ZrTiO4 (Pmn21), -1.6% biaxial strain in the (010) plane by DFT-PBEsol -> distance from titanium to the furthest atom in its first coordination sphere 1.976 angstrom, strain perpendicular to the (010) plane 1.274 %
monoclinic ordered Hf$_{0.5}$Ti$_{0.5}$Si (P2$_{1}$/m), uniaxial strain ∥ [001]: -2.4% by DFT-PBEsol -> distance from titanium to the furthest atom in its first coordination sphere 2.805 angstrom, mean ε$_{trans}$ 0.703 %
orthorhombic Ba$_{2}$O$_{6}$PbTi (Amm2) by DFT-PBEsol -> distance from titanium to the furthest atom in its first coordination sphere 1.917 angstrom
monoclinic Si$_{4}$TiV (P2/c), uniaxial strain ∥ [100]: -1% by DFT-r2SCAN -> distance from titanium to the furthest atom in its first coordination sphere 2.732 angstrom, mean ε$_{trans}$ 0.260 %
SbTiNbO6 (P-1), -0.5% biaxial strain in the (001) plane by DFT-r2SCAN -> distance from titanium to the furthest atom in its first coordination sphere 2.160 angstrom, strain perpendicular to the (001) plane 0.326 %
baddeleyite O$_{2}$Ti, under 4 GPa by DFT-PBEsol -> distance from titanium to the furthest atom in its first coordination sphere 2.140 angstrom, (V − V$_{0}$)/V$_{0}$ -1.966 %
monoclinic Al$_{3}$CuTi$_{2}$ (Cm), (010) plane strained biaxially by -1.5% by DFT-r2SCAN -> distance from titanium to the furthest atom in its first coordination sphere 2.919 angstrom, strain perpendicular to the (010) plane 1.468 %
TiTaMo4 (P2/m), +1.5% biaxial strain in the (001) plane by DFT-r2SCAN -> distance from titanium to the furthest atom in its first coordination sphere 3.178 angstrom, strain perpendicular to the (001) plane -1.439 %
monoclinic Se$_{8}$SiTi$_{3}$ (C2/m), (100) plane strained biaxially by -2.4% by DFT-PBEsol -> distance from titanium to the furthest atom in its first coordination sphere 2.547 angstrom, strain perpendicular to the (100) plane 2.357 %
monoclinic Hf$_{2}$N$_{3}$Ti (C2/m), uniaxial strain ∥ [001]: -2% by DFT-PBEsol -> distance from titanium to the furthest atom in its first coordination sphere 2.280 angstrom, mean ε$_{trans}$ 0.534 %
TiVGe4 (F222), +1.6% uniaxial strain along [100] by DFT-PBE -> distance from titanium to the furthest atom in its first coordination sphere 2.912 angstrom, mean ε$_{trans}$ -0.276 %
monoclinic ordered Hf$_{0.5}$Ti$_{0.5}$WSi$_{2}$ (Pm), (001) plane strained biaxially by +0.5% by DFT-PBEsol -> distance from titanium to the furthest atom in its first coordination sphere 2.707 angstrom, strain perpendicular to the (001) plane -0.462 %